{"compound": "zinc monoxide", "system": "complex formed by a Na atom occupying a Zn lattice site and an Ag atom occupying a Zn lattice site, charge -1, spin 1/2, about Cs symmetry, nucleus: Zn with 4 O at 1.92 to 1.97 Å, 3.27 Å from the atom with the most spin, mean of 2 alike", "method": "HSE06", "remark": "sensitive to the k-mesh; the isotropic part lacks core polarization", "⁶⁷Zn Fermi contact parameter a [MHz]": -7.13, "⁶⁷Zn dipolar hyperfine coupling T (A∥ = a_iso + 2T) [MHz]": -0.72}
{"compound": "aluminium nitride", "system": "complex formed by a Zn atom occupying an Al lattice site and a Zn atom occupying an Al lattice site, charge 0, spin 1, about Cs symmetry, nucleus: Zn with 4 N at 1.97 to 2.20 Å, part of the defect, 2.2 Å from the atom with the most spin", "method": "HSE06", "remark": "sensitive to the k-mesh; the isotropic part lacks core polarization", "⁶⁷Zn Fermi contact parameter a [MHz]": -25.5, "⁶⁷Zn dipolar hyperfine coupling T (A∥ = a_iso + 2T) [MHz]": 4.49}